Computed values

Within WC, AsPPtRb4 in C2/m (remark: doubtful: it includes the strain energy of another functional's geometry) is found to have an alloy formation enthalpy from the R-3m parent compounds Rb4PtAs2 and Rb4PtP2 of -1.139 meV/atom. Within HSE06, the point defect Va_Sn^{0} in Ge2La3PdSn3 in P31m (27-atom supercell) is found to have a density of states within about 0.4 eV of the Fermi energy of 0.417 states/eV per atom. V substituting for Si in A15 Mo3Si in Pm-3n (1 in 8) was studied in MS-B86bl (remark: doubtful: it includes the strain energy of another functional's geometry), where its substitution energy E_sub equals 1.42 eV. The point defect Sb_P (site 2 of 2) in disodium calcium diphosphate in P-1 (1 of 8 replaced) was studied in optB88-vdW, where its theoretical max. energy gap near EF equals 3.886 eV and its theoretical occupied-unoccupied gap equals 3.886 eV.